DFT results

Compound; System; Functional; Minimum Zr–O bond length [Å]; Distance from Zr to its farthest bonded O neighbor [Å]; Bond length between surface Zr and adsorbate C [Å]
hydroxylated monoclinic ZrO2(-111), with 4.5 bridging OH per nm²; "surface Zr atom (bonded to 6 O, and to C of the adsorbate; 1.6 Å below the adsorbate-free surface's top heavy atom) beside intact adsorbed Pt(MeCp)Me3, coverage 0.75 per nm²"; r²SCAN+rVV10; 2.00; 2.32; 2.87